Calculated properties

When TaPtSi (P63mc) is calculated with PET-OMat-S (machine-learned potential) (remark: without LO-TO splitting), the highest-frequency Γ mode without LO–TO splitting is 310 1/cm. We ran rVV10 on TiAs₂O₆F₂ (P3̄m1, trigonal) (same cell size and shape as HfAs₂O₆F₂) (remark: without LO-TO splitting) and found that its highest-frequency Γ mode without LO–TO splitting is 888 1/cm. When ordered ZnSn₀.₇₅Ge₀.₂₅N₂ (P1, triclinic) is calculated with PBEsol (remark: without LO-TO splitting), the highest-frequency Γ mode without LO–TO splitting is 685 1/cm. We ran MEAM (force field) on MnFe2Co (R-3m) (remark: without LO-TO splitting) and found that its highest-frequency Γ mode without LO–TO splitting is 288 1/cm. We ran PBEsol on TaNbCu₃Al₃ (P4mm, tetragonal) (biaxial ε∥ = -3%, (001) plane) (remark: without LO-TO splitting) and found that its highest-frequency Γ mode without LO–TO splitting is 390 1/cm. When Ti₃MoIr₂ (Cmmm, orthorhombic) is calculated with HSE06 (remark: without LO-TO splitting), the highest-frequency Γ mode without LO–TO splitting is 310 1/cm. We ran PBEsol on MgZnO2 (C2/m) (at 10 GPa) (remark: without LO-TO splitting) and found that its highest-frequency Γ mode without LO–TO splitting is 570 1/cm. When ordered ZrIn₀.₅Al₀.₅ (P4/mmm, tetragonal) (biaxial ε∥ = +0.5%, (100) plane) is calculated with HISS (remark: without LO-TO splitting), the highest-frequency Γ mode without LO–TO splitting is 305 1/cm. When MgAu₂O₄ (I4₁/a, tetragonal) is calculated with PET-OMat-S (machine-learned potential) (remark: without LO-TO splitting), the highest-frequency Γ mode without LO–TO splitting is 598 1/cm. We ran vdW-DF3-opt1 on SrHgAsI (R3̄m, rhombohedral) (remark: without LO-TO splitting) and found that its highest-frequency Γ mode without LO–TO splitting is 163 1/cm. We ran PBEsol on RbK2TlCl4 (P2/m) (remark: without LO-TO splitting) and found that its highest-frequency Γ mode without LO–TO splitting is 147 1/cm. When NbSe₂Br₂ (C2/m, monoclinic) (same cell size and shape as NbSe₂I₂) is calculated with rVV10 (remark: without LO-TO splitting), the highest-frequency Γ mode without LO–TO splitting is 314 1/cm.